| crystal | system | theory | Al-N WBO (bond to leaving group) | IAO atomic charge at the Al centre [e] | charge of the departing N atom in the intrinsic atomic orbital basis [e] | Wiberg bond order (WBO) of the new aluminum–fluorine bond |
|---|---|---|---|---|---|---|
| the intermediate in the aqueous cleavage of the Al-N bond of Al(OH)2(H2O)-NHAl(OH)2(H2O) (a cluster model of AlN) by HF with H3O⁺ | 3 further explicit waters, etchant at 1 mol/L, its parts already together, a path on which the metal first binds the new group; at this point: with the bond whole and a new group other than water on the metal | ωB97M-V/SMD//B3LYP-D4 | 0.42 | 1.50 | -1.04 | 0.49 |